First-principles data

Q: What does DFT (LDA) give for the (100) surface of hafnium titanium nitride (HfTiN) (Pmn2<sub>1</sub>) (6.2 Å film)?
A: The work function Φ is 2.92 eV.

Task: estimate the DFT-PBE result for the (11-20) surface of rubidium cadmium arsenide (RbCd<sub>4</sub>As<sub>3</sub>) (R-3m) (6.7 Å film).
Answer: work function Φ 4.01 eV

Task: estimate the DFT-PBEsol result for a slab model of the (001) surface of Ta (about 13 Å thick, with Ag for the outermost Ta).
Answer: work function Φ 4.45 eV

Q: What does revPBE give for a (001) film of ZrC (about 9 Å thick, with Hf for the outermost Zr)?
A: The work function Φ is 3.70 eV.

Task: estimate the PW91 result for the (0001) surface of Mo<sub>3</sub>Sn intermetallic (P6<sub>3</sub>/mmc) (9.3 Å film).
Answer: work function Φ 4.78 eV

Q: What does DFT-PBE give for the (111) surface of Al (Fm-3m) (21.0 Å film)?
A: The work function Φ is 4.02 eV.
Experiment gives it a work function of 4.25 eV (single crystal, (111) face, clean surface).

Task: estimate the DFT-PBE result for the (010) surface of chromium iron telluride (CrFeTe<sub>2</sub>) (Imm2) (11.4 Å film).
Answer: work function Φ 4.53 eV

Q: What does DFT-PBE give for the (100) surface of TiW<sub>4</sub> intermetallic (C2/m) (19.4 Å film)?
A: The work function Φ is 4.43 eV.

Task: estimate the DFT-PBE result for a (001) film of ZrPt (about 8 Å thick).
Answer: work function Φ 4.08 eV

Task: estimate the DFT-r2SCAN result for the (110) surface of tungsten carbide (W<sub>6</sub>C<sub>5</sub>) (C2/m) (8.7 Å film).
Answer: work function Φ 4.30 eV

Task: estimate the DFT-PBE result for the (101) surface of Ni2B (I4/mcm) (6.5 Å film).
Answer: work function Φ 4.85 eV

Task: estimate the DFT-r2SCAN result for the (110) surface of δ-TiN (13.4 Å film).
Answer: work function Φ 2.96 eV
In experiments on TiN (Fm-3m), the work function is 4.5 eV.

Q: What does DFT-r2SCAN give for the (100) surface of lanthanum rhodium silicide (LaRhSi<sub>3</sub>) (I4mm) (4.2 Å film)?
A: The work function Φ is 4.11 eV.

Task: estimate the DFT-PBEsol result for the (11-20) surface of CrNi3 (P-6m2) (3.7 Å film).
Answer: work function Φ 4.58 eV

Q: What does DFT-PBEsol give for the (111) surface of Sc<sub>3</sub>In intermetallic (Pm-3m) (7.7 Å film)?
A: The work function Φ is 3.81 eV.

Task: estimate the DFT-r2SCAN result for the (110) surface of TiFe intermetallic (Pm-3m) (16.5 Å film).
Answer: work function Φ 4.50 eV